Li₂YScS₄ (P2/m, no. 10) | r2SCAN meta-GGA | isotropic shear modulus μ (Hill approximation): 36.05 GPa | E_VRH: 88.92 GPa | polycrystalline Poisson's ratio ν (Hill average): 0.233 | longitudinal sound velocity v_l (polycrystalline): 5.896 km/s | transverse acoustic velocity v_T in polycrystalline form: 3.478 km/s
Fe₁₀CoPd (C2/m, no. 12), +1% uniaxial deformation along [010] | r2SCAN meta-GGA | longest Fe–X distance (X = first-shell neighbor): 3.007 angstrom | average lateral strain: -0.376 %